First-principles data

Cu5Zn2Al [I4/mmm], (100) surface, 5.6 Å film
functional: DFT-r2SCAN
mean NN distance: 2.507 Å
slab thickness between the outermost nuclei: 3.918 Å
closest atom–atom distance: 2.484 Å

(11-20)-oriented Mg2Zn3S4Te surface [R3m], 3.9-Å-thick slab
functional: DFT-HSE06
mean NN distance: 2.346 Å
slab thickness between the outermost nuclei: 2.937 Å
closest atom–atom distance: 2.231 Å

(001)-oriented YCu4 surface [I4/mmm], 4.4-Å-thick slab
functional: DFT-r2SCAN
mean NN distance: 2.485 Å
slab thickness between the outermost nuclei: 2.594 Å
closest atom–atom distance: 2.407 Å

(0001)-oriented VMo6 surface [R-3m], 6.3-Å-thick slab
functional: DFT-r2SCAN
mean NN distance: 2.559 Å
slab thickness between the outermost nuclei: 4.920 Å
closest atom–atom distance: 2.460 Å

NbMo2SSe5 [Cm], 2D form, layer number N = 1
functional: r2SCAN+D3(BJ)
mean NN distance: 2.493 Å
thickness t measured between outermost atomic centres: 3.383 Å
lattice parameter along the a axis: 3.353 Å
b-axis lattice constant: 17.39 Å

Pt7Ni2, slab model of the (11-20) surface, ~7 Å thick ({211} of the parent cubic lattice), outermost Pt replaced by Pd
functional: DFT-PBEsol
mean NN distance: 2.587 Å
thickness t measured between outermost atomic centres: 6.097 Å
nearest-neighbour distance from a substitution site to the rest of the slab: 2.623 Å

(10-10)-oriented SrIn5 surface [P6/mmm], 9.0-Å-thick slab
functional: DFT-r2SCAN
mean NN distance: 3.109 Å
slab thickness between the outermost nuclei: 7.328 Å
closest atom–atom distance: 2.948 Å

RuNi2Cu2 [R-3m], (10-11) surface, 4.4 Å film
functional: DFT-r2SCAN
mean NN distance: 2.413 Å
slab thickness between the outermost nuclei: 3.618 Å
closest atom–atom distance: 2.406 Å

(100)-oriented ordered InCl0.6I0.4 surface [C2/m], 6.3-Å-thick slab
functional: DFT-HSE06
mean NN distance: 2.971 Å
slab thickness between the outermost nuclei: 4.627 Å
closest atom–atom distance: 2.781 Å

Au5Ag4Zn [P4/mmm], (110) surface, 8.1 Å film
functional: DFT-r2SCAN
mean NN distance: 2.791 Å
slab thickness between the outermost nuclei: 6.736 Å
closest atom–atom distance: 2.619 Å

Ti2TaMo3 [P3m1], (11-20) surface, 6.8 Å film
functional: DFT-r2SCAN
mean NN distance: 2.655 Å
slab thickness between the outermost nuclei: 4.626 Å
closest atom–atom distance: 2.640 Å

RbMgCrBr6, slab model of the (11-20) surface, thickness of about 10 Å, with substitution of the outermost Br by I
functional: DFT-PBEsol
mean NN distance: 2.588 Å
thickness t measured between outermost atomic centres: 10.31 Å
nearest-neighbour distance from a substitution site to the rest of the slab: 2.680 Å

MnAu8Cu2, slab model of the (110) surface, thickness t ≈ 8 Å (ordered-cell indices), Ag substitution at the outermost Au sites
functional: DFT-PBEsol
mean NN distance: 2.661 Å
thickness t measured between outermost atomic centres: 7.209 Å
nearest-neighbour distance from a substitution site to the rest of the slab: 2.727 Å

(100)-oriented Co3Ni surface [I4/mmm], 3.5-Å-thick slab
functional: DFT-PBEsol
mean NN distance: 2.334 Å
slab thickness between the outermost nuclei: 1.796 Å
closest atom–atom distance: 2.323 Å

(010)-oriented PtNi3 surface [C2/m], 3.9-Å-thick slab
functional: DFT-PBEsol
mean NN distance: 2.391 Å
slab thickness between the outermost nuclei: 2.619 Å
closest atom–atom distance: 2.310 Å

LaRh6In5 [Cmmm], (010) surface, 6.8 Å film
functional: DFT-r2SCAN
mean NN distance: 2.771 Å
slab thickness between the outermost nuclei: 4.958 Å
closest atom–atom distance: 2.709 Å

IrNi3Se8 [P-3m1], 2D form, thickness of 3 layers
functional: r2SCAN+D3(BJ)
mean NN distance: 2.386 Å
thickness t measured between outermost atomic centres: 12.51 Å
average interlayer spacing: 4.999 Å

(001)-oriented Zr2MoGe6 surface [C222], 20.6-Å-thick slab
functional: DFT-r2SCAN
mean NN distance: 2.680 Å
slab thickness between the outermost nuclei: 18.44 Å
closest atom–atom distance: 2.621 Å

(110)-oriented RuFeIrSi surface [F-43m], 6.2-Å-thick slab
functional: DFT-r2SCAN
mean NN distance: 2.492 Å
slab thickness between the outermost nuclei: 4.468 Å
closest atom–atom distance: 2.447 Å

(010)-oriented Ba2Cu2BiS5 surface [C2/m], 8.1-Å-thick slab
functional: DFT-r2SCAN
mean NN distance: 2.472 Å
slab thickness between the outermost nuclei: 7.393 Å
closest atom–atom distance: 2.178 Å

(100)-oriented Co3Ga2Ge2 surface [Immm], 7.8-Å-thick slab
functional: DFT-r2SCAN
mean NN distance: 2.357 Å
slab thickness between the outermost nuclei: 6.394 Å
closest atom–atom distance: 2.284 Å

(001)-oriented perovskite ZnGeO3 surface [Pnma], 7.5-Å-thick slab
functional: DFT-HSE06
mean NN distance: 1.890 Å
slab thickness between the outermost nuclei: 6.665 Å
closest atom–atom distance: 1.768 Å

(11-20)-oriented LuLaO2 surface [R-3m], 5.1-Å-thick slab
functional: DFT-r2SCAN
mean NN distance: 2.320 Å
slab thickness between the outermost nuclei: 3.705 Å
closest atom–atom distance: 2.207 Å

(11-20)-oriented LaFe2Si surface [R3m], 7.8-Å-thick slab
functional: DFT-PBEsol
mean NN distance: 2.444 Å
slab thickness between the outermost nuclei: 5.989 Å
closest atom–atom distance: 2.219 Å